Calculated properties

DFT (r2SCAN) predicts that the 15 non-hydroxyl O atoms (those within 4 Å of the defect) at an O vacancy holding two H (charge +2; as one H on metal and a hydroxyl; the missing O was bonded to 1 In, 1 Ga and 1 Zn; nearest metals Ga at 1.8 Å, In at 2.4 Å, Zn at 2.5 Å, Zn at 3.0 Å and Ga at 3.6 Å) in amorphous InGaZnO4 (remark: not checked against measurements; a learned potential made the glass; without the cell's charged background, about 0.2 eV higher per unit of positive charge) has a mean initial-state O 1s binding-energy shift (relative to the same atoms without the defect) of 0.12 eV.